| formula | system | functional | remark | result |
|---|---|---|---|---|
| N on O's site in amorphous Ga-Zn oxide (Ga:Zn = 1:5) | at an O site originally bonded to Zn at 1.90 Å, Zn at 1.95 Å, Zn at 1.99 Å, Zn at 2.06 Å | HSE06 (relaxed in HSE06) | a learned potential made the glass; not checked against measurements, and a related check on crystals missed; the RPA puts such levels lower in energy; one site in one model | Ec − ε(+/-) 1.25 eV |
| unimolecular dissociation pathway CH2CHO⁻ → CH2⁻ + HCO in vacuum | parent molecule: vinoxy radical | ωB97M-V//ωB97X-D3(BJ) | not checked against measurements | dissociation energy D_0 5.40 eV |